DFT results

crystal; symmetry; system; method; remark; result
AgAuBeGeS4; I-4; -; DFT (r2SCAN); without LO-TO splitting; highest Γ-point phonon frequency 547 cm^-1
ordered GaAs0.8Sb0.2; Imm2; lattice parameters set to Al5As4Sb values; DFT (r2SCAN); without LO-TO splitting; highest Γ-point phonon frequency 261 cm^-1
FeIr3; P2/m; -; PBEsol+SOC; -; calculated band gap 0.00 eV
AlC2Hf; P4/mmm; uniaxial strain ε = +2.4% along [001]; DFT (r2SCAN); -; "lattice parameter a 3.184 Å; c-axis length 4.564 Å; D_calc 8.235 g/cm3; average distance from each atom to its closest neighbor 2.252 Å; shortest C nearest-neighbour distance 2.252 Å; longest C–neighbour distance in the first coordination sphere 2.282 Å"
GaInN3Sc; P3m1; at a pressure of 6 GPa; WC; -; mean atomic volume 10.8 A^3/atom
ordered Si0.5Ge0.125Sn0.375; Cm; uniaxial strain ε = -2% along [100]; v2-sregTM; -; electronic DOS in a window of about ±0.2 eV centered on the Fermi energy 0.026 states/eV per atom
thallous selenide; P-3m1; -; DFT (PBEsol); -; mean atomic volume 30.8 A^3/atom
MnO3Pb2; Immm; -; PET-OMat-S (machine-learned potential); not the ground state; mean atomic volume 16.5 A^3/atom
Ta3W2Nb; P4/mmm; -; SevenNet-l3i5 (machine-learned potential); -; bulk modulus B 211 GPa
AcK2SbSe4; P2/m; -; r²SCAN+SOC; -; mean atomic volume 32.1 A^3/atom
monoclinic wolframite-type copper(II) tungstate; -; (010)-plane biaxial strain: +1%; vdW-DF-cx; "not the ground state; doubtful: the run may have ended in a false, metastable or unconverged electronic or spin state"; net magnetic moment μ 0.00 μB per atom
AlBN2; Cm; -; optB88-vdW; -; calculated Eg^dir 2.904 eV
Pt3V2Zn; P4/mmm; uniaxial strain ε = +0.75% along [001]; DFT-LDA; -; "electronic DOS in a window of about ±0.2 eV centered on the Fermi energy 0.581 states/eV per atom; E_strain 0.602 meV/atom; σ (uniaxial, tension positive) 2.017 GPa"
YAl2S3; P-3m1; -; DFT (PBEsol); -; "C33 144.5 GPa; C44 71.76 GPa; Poisson's ratio νH in the Hill approximation 0.217; longitudinal wave velocity of the polycrystalline aggregate 6.513 km s⁻¹; S-wave velocity of the polycrystalline material 3.916 km s⁻¹; Debye temperature from elastic constants 497.0 K"
BaMgPH; P63mc; -3% biaxial strain in the (0001) plane; PET-OMAD-S+D3(BJ) (machine-learned potential); -; "E_strain 14.07 meV/atom; half-trace of the in-plane stress tensor (compression negative) -3.675 GPa"
nitrogen; P6_3/mmc; uniaxial strain ε = +3% along [11-20]; r²SCAN+D3(BJ); doubtful: two programs disagree under rev-vdW-DF2; mean atomic volume 20.4 A^3/atom
CGa2S; I-42d; (100)-plane biaxial strain: -1.2%; hybrid DFT (HSE06); -; calculated Eg^dir 2.433 eV
NbSe8Sn3; P2/m; -; HSE06+D3(BJ); -; enthalpy of formation -0.51 eV per atom
Cl6GeNa2Sn; R3; -; rSCAN; -; enthalpy of formation -1.44 eV per atom
AgBi2In2Pd; F222; -; hybrid DFT (HSE06); -; electronic DOS in a window of about ±0.2 eV centered on the Fermi energy 0.392 states/eV per atom
Cu2O5Zn3; R3m; -; HSEsol; -; mean atomic volume 11.3 A^3/atom
MoSe4Ta2Te2; P3m1; -; rVV10; -; "lattice parameter a 3.523 Å; c-axis length 20.70 Å; D_calc 7.682 g/cm3; average distance from each atom to its closest neighbor 2.678 Å; shortest Ta nearest-neighbour distance 2.640 Å; longest Ta–neighbour distance in the first coordination sphere 2.642 Å"
Al7Rh; P4/mmm; -; vdW-DF; -; mean atomic volume 16.0 A^3/atom
AlNNb2; P6_3/mmc; -; hybrid DFT (HSE06); doubtful: it includes the strain energy of another functional's geometry; enthalpy of formation -0.82 eV per atom